Simulation summary

- Al2STe2 (space group Imm2): M11 computed minimum direct band gap 8.018 eV